Calculated properties

amorphous In-Ga oxide (In:Ga = 1:2), O atom (bonded to 3 Ga at 1.85 to 1.93 Å), defect-free, quenched sample 5
functional: r2SCAN meta-GGA
remark: such values missed their lab check; a learned potential made the glass
¹⁷O QCC (C_Q): 4.19 MHz
quadrupolar asymmetry parameter ηQ: 0.69

Sc–O bond cleavage in Sc(OH)2(H2O)-OSc(OH)2(H2O) (a cluster model of Sc2O3) by H2O2 in aqueous solution with the reagent's O–O bond left intact, pathway with the entering group first bound to the metal, at 1 M etchant with 3 more explicit waters
functional: ωB97M-V/SMD//B3LYP-D4
remark: this method missed its lab check; the change with temperature is unreliable; the metal has fewer neighbors than in many solids, so may react far more easily than its film; the metal may hold too few waters; ωB97M-V's barriers on metals are below measured ones; forms with a further bridge, which can be much lower, were left out
ΔG‡(80 °C, largest rise from reactants or any earlier minimum, incl. off-path): 51.0 kJ mol⁻¹

pristine Mo(110), band of the bend of CH bonded to two C and Co (the 5th highest in wavenumber of 6 such; 2 modes per cell) at the reacting site after the step CoCp(CO)2 → Co(C5H5)(CO)* + CO*, lateral cell size 1.1 nm²
functional: r²SCAN+rVV10
remark: such values missed their lab check in r2SCAN+rVV10; the product may have lower forms
harmonic freq. (intensity-weighted avg.): 919 1/cm
vibrational wavenumber in the harmonic approximation with hydrogen exchanged for deuterium: 736 1/cm

c-BN, boron antisite on the nitrogen site, spin-polarized, total moment 0 μB at charge state +2 and 1 μB at charge state +1
functional: HISS
remark: a lower electronic state was found; the spin is unsure; such values missed their lab check
vertical photoluminescence energy for electron capture at charge +2: 4.81 eV
vertical photoionisation energy for hole release from charge state +2: 1.84 eV

dissociation of adsorbed AlH(CH3)2 into adsorbed Al(CH3)2 and H on CH2CHCH2-precovered Al/Ir-terminated IrAl(110) (2.9 CH2CHCH2/nm²), simulation cell of 1.02 nm² in the surface plane
functional: harmonic transition-state theory on optB88-vdW//rev-vdW-DF2
remark: the same calculation in rev-vdW-DF2 missed its lab check on clean surfaces' barriers; an earlier saddle may be higher
decadic logarithm of the forward rate coefficient in s⁻¹ at 200 °C: 0.9
decadic logarithm of the forward rate coefficient in s⁻¹ at 300 °C: 3.1
decadic logarithm of the forward rate coefficient in s⁻¹ at 400 °C: 4.6
lg(k_rev/s⁻¹) at 300 °C, site-normalised, unit coverages: 2.2
log10 of the reactive sticking probability at 300 °C, assuming no blocking by the layer: 0.0

amorphous In-Ga-Zn oxide (In:Ga:Zn = 2:1:1), In atom (bonded to 4 O and 1 H; to 6 O without the defect; 1.97 Å from the defect) at an O vacancy holding two H (charge 0; as two H on metals; the missing O was bonded to 1 In, 2 Ga and 1 Zn; nearest metals Ga at 1.7 Å, Zn at 1.8 Å, In at 2.2 Å, Ga at 3.1 Å and In at 3.7 Å)
functional: HSE06 on r²SCAN geometries
remark: such values missed their lab check, which had only other elements; a learned potential made the glass
C_Q(¹¹⁵In): 217 MHz

adsorbed SiHCl3 on the silicon-terminated (110) surface of Mo3Si already bearing 3.7 PF3 per square nanometer, simulation cell of 1.35 nm² in the surface plane
functional: r²SCAN+rVV10//rev-vdW-DF2
remark: the same calculation in rev-vdW-DF2 missed its lab check on clean surfaces
Ead (negative = bound): -0.62 eV

reaction of the silicon oxynitride model cluster Si(OH)3-OSi(NH2)3 with aqueous HF2⁻ to break the Si–O bond, 1 M etchant, 3 more waters treated explicitly, associative channel
functional: ωB97M-V/SMD//B3LYP-D4
remark: this method missed its lab check
electronic part (gas phase) of the Gibbs activation barrier at 25 °C: 58.4 kJ mol⁻¹
continuum solvation component of the Gibbs free energy barrier at 25 °C: -18.5 kJ mol⁻¹
zero-point component ΔE_ZPE of the Gibbs activation energy at 25 °C: -0.5 kJ mol⁻¹
thermal contribution to the activation enthalpy (excluding zero-point energy) at 25 °C: -1.4 kJ mol⁻¹
−TΔS‡ at 25 °C: 3.8 kJ mol⁻¹

formation of In(OH)2(NH2)(H2O) and InFCl2(H2O) from HF and In(OH)2(NHInCl2(H2O))(H2O) in aqueous solution, 1 M undissociated species in pure water, implicit solvent only
functional: PBE0-D3(BJ)/SMD//B3LYP-D4
remark: checked against only a few measurements; the continuum hydrates HF too weakly
reaction free energy at 25 °C: -17.4 kJ mol⁻¹

amorphous 5:1:6 indium-gallium-zinc oxide, Zn atom (bonded to 4 O; 3.94 Å from the defect) at an O vacancy (charge +2; the missing O was bonded to 1 In and 3 Zn; nearest metals Zn at 2.2 Å, In at 2.3 Å, Zn at 2.3 Å, Zn at 2.9 Å and Zn at 3.7 Å)
functional: r2SCAN meta-GGA
remark: not checked against measurements; a learned potential made the glass; includes a lasting rearrangement of the glass; without the cell's charged background, about 0.2 eV higher per unit of positive charge; with the core hole its sign may differ
Zn 1s binding energy shift in the initial-state approximation, relative to the Zn mean in the pristine film: 0.32 eV
initial-state chemical shift of the Zn 1s XPS binding energy from the same atom's defect-free value: 0.24 eV

Pt_Ti in TiSi2(131) (C54 phase, Si/Ti termination, site depth 2.8 Å), lattice constants ordered a < b < c
functional: rev-vdW-DF2
remark: this method missed its lab check on pure metals
substitutional formation energy E_form (Pt supplied by solid platinum, Ti removed to solid titanium): 1.11 eV
segregation energy relative to the equivalent site 4.6 Å below the surface (negative if this site is favored): 0.21 eV

a free-standing (210) film of 8 cation layers cut from antipolar orthorhombic (Pbca) ZrO2, indexed on a 10.1 × 5.3 × 5.1 Å cell, with 6 H2O taken up on each face per 74 Å² cell
functional: r²SCAN+rVV10
remark: not checked against measurements
cation sublattice layer spacing L1–L2 (L1 at the surface, both faces averaged): 1.615 Å
cation sublattice layer spacing L2–L3 (L1 at the surface, both faces averaged): 2.036 Å
cation sublattice layer spacing L3–L4 (L1 at the surface, both faces averaged): 1.598 Å
cation sublattice layer spacing L4–L5 (L1 at the surface, both faces averaged): 2.052 Å

fluorine-terminated silicon (110) with one Si-F bond per top-layer atom, etch step (*Si)(*SiF)2SiF + Cl2(g) → (*Si)(*SiF)SiClF + *SiClF (Cl2 breaking the Si-Si chain bond), periodic slab with a lateral area of 1.25 nm²
functional: rev-vdW-DF2//r²SCAN+rVV10
remark: not checked against measurements
initial-state adsorption energy Ead (negative for binding): -0.23 eV
E_rxn (product minus isolated reactants): -1.41 eV

Ag [Fm-3m], Ag-site Si impurity at the edge dislocation (b = 1/2⟨110⟩), b = 1/2⟨110⟩, ξ ∥ ⟨112⟩, (111) glide plane, defect repeated periodically every 9.9 Å along the line
functional: DFT (PBEsol)
distance of the lowest-energy site from the dislocation core centre: 5.5 Å

Ge, fluorine in an interstitial position adjacent to oxygen in an interstitial position, at the measured lattice, charge +1, Cs symmetry, atom: the defect's F, with 2 Ge as neighbours
functional: r2SCAN meta-GGA
on-site force constant along the stiffest axis (all other atoms fixed): 15.7 eV/Å²
on-site IFC (intermediate axis, other atoms fixed): 5.48 eV/Å²
minimum principal value of the onsite force-constant tensor Φii (all other atoms clamped): 1.18 eV/Å²

amorphous phase of ZnSnO3, reaction Sn-O + H2 → Sn-H + H-O of one molecule with one Sn-O bond, single typical site, bond length 2.09 Å, target Sn coordination: 6 O, leaving O coordination: 2 Sn and 1 Zn, angles to the bond at O: 98°, 108°
functional: r²SCAN+rVV10
remark: barely checked against measurements; a learned potential made the glass; other bonds change too; probably about 0.2 eV too low, to judge by coupled cluster on molecules; the search is unsure in glasses with a metal; reducing the cations instead may be far more favourable
TS energy (relative to the isolated molecule and bare glass): 2.12 eV
activation barrier ΔE‡ referenced to the molecule's most stable precursor state at the bond: 1.34 eV

monolayer HfS2 supported by a polar CuGaP2Se6 monolayer, √3×√3/1×1 supercell, twist angle 30°, polar layer strained to match, its polarization pointing toward HfS2, which is on its Cu side
functional: rev-vdW-DF2 with spin-orbit coupling
remark: not checked against measurements
ΔEv (HfS2 edge minus polar-layer edge): -0.944 eV
Ev of HfS2 (vacuum level below the polar layer set to zero): -6.612 eV
conduction band offset of HfS2 relative to the polar layer: -0.679 eV
lowest conduction-band energy of HfS2 referred to the vacuum on the polar-layer side of the heterostructure: -5.499 eV

monoclinic HfO2 [P21/c], substitutional nitrogen on the oxygen site adjacent to substitutional tantalum on the hafnium site, 4-fold Hf-coordinated O site, mean distance 2.20 Å, total magnetic moment 1 μB for q = -1 and 2 μB for q = -2
functional: DD-r²SCAN
remark: the pair isn't bound at some charges
trap level Et − Ev (1-/2-): 5.95 eV
trap depth Ec − Et (1-/2-): 0.63 eV

4H-SiC [P63mc], substitutional calcium on the silicon site, 4H polytype, charge 0, spin 1, on the quasi-cubic site of Si, about Cs symmetry, nucleus: Si with 4 C at 1.87 to 1.89 Å, 4.49 Å from the atom with the most spin, mean of 2 alike
functional: r²SCAN on HSE06 geometries
local spin population from Voronoi analysis: 0.009 electrons

amorphous 1:4:1 indium-gallium-zinc oxide, O atom (bonded to 2 In, 1 Ga and 1 Zn; 2.32 Å from the defect) at interstitial H (charge -1; as a hydroxyl; nearest metals In at 2.4 Å, Ga at 2.5 Å, Ga at 2.7 Å, In at 2.8 Å and In at 2.8 Å)
functional: r2SCAN meta-GGA
remark: such values missed their lab check; a learned potential made the glass; metals trap two of the electrons, and in HSE06 such forms are almost never as stable as charge +1; includes a lasting rearrangement of the glass
¹⁷O QCC (C_Q): 3.62 MHz
quadrupolar asymmetry parameter ηQ: 0.56

an Al vacancy with added 2 H near the interface of amorphous Al2O3 on amorphous InGaZnO4, 1.8 Å into the amorphous Al2O3 from interface 1
functional: HSE06 hybrid DFT
remark: one site in one model; this method missed its lab check
Fermi contact coupling of 17O at the atom carrying the most spin, charge state 0: -43.4 MHz

the reactant complex of the gas-phase ligand exchange Ta(CH3)3Cl2 + GeH4 → TaH(CH3)3Cl + GeH3Cl, singlet
functional: PBE0-D3(BJ)//ωB97X-D3(BJ)
remark: not checked against measurements
298 K enthalpy referenced to the isolated reactants: -5.7 kJ mol⁻¹

reaction AlH3(N(CH3)3)* → AlH2(N(CH3)3)* + H* on Al-terminated Al3Ti(110) precovered with 3.6 CH3CH(CH3)O per nm², simulation cell of 1.4 nm² in the surface plane
functional: RPBE//rev-vdW-DF2
remark: the layer rearranges into a higher form than its reference, and a lower one may exist; the reactant is unbound in this method, so this means little; the top lies below the separated reactants or products
ETS − EIS, with the adsorbed reactant as initial state: -0.21 eV

a-GaZnO (Ga:Zn = 2:1), O atom (bonded to 2 Ga; 3.48 Å from the defect) at an O vacancy (charge +2; the missing O was bonded to 3 Ga; nearest metals Ga at 1.7 Å, Ga at 1.9 Å, Ga at 2.5 Å, Ga at 3.3 Å and Zn at 3.3 Å)
functional: HSE06 on r²SCAN geometries
remark: such values missed their lab check; a learned potential made the glass; includes a lasting rearrangement of the glass
¹⁷O QCC (C_Q): -5.90 MHz